Formula, Symmetry, Method, C_abs/V of a small sphere in water (400–700 nm) [μm²/μm³], C_abs/V of a small sphere in water (700–1350 nm) [μm²/μm³]
Ca3Cu3Al8, C2/m, r²SCAN, 13, 4.2
rhombohedral Y3Pd7Au2, "R-3m, #166", r²SCAN, 17, 4.5
orthorhombic Y6Ru2Al, "Immm, #71", r²SCAN, 15, 4.6
CaAg2P2, I4/mmm, r²SCAN, 11, 6.8
Zr2Zn3Al, Pmm2, r²SCAN, 15, 5.7
monoclinic Ga5Al3, "C2/m, #12", r²SCAN, 1.5, 0.51
orthorhombic SrLa4P5, "Immm, #71", r²SCAN+rVV10, 13, 8.8
tetragonal NbPd6Al, "P4/mmm, #123", r²SCAN, 9.3, 2.6
monoclinic Mg2Ni2Ge3, "C2/m, #12", r²SCAN, 15, 5.6
Cu15ZnAl4, P4/mmm, r²SCAN, 25, 0.76
orthorhombic Y2Rh2Cu, "Immm, #71", r²SCAN, 14, 6.2
triclinic Ta5Mo2, "P-1, #2", r²SCAN, 13, 4.8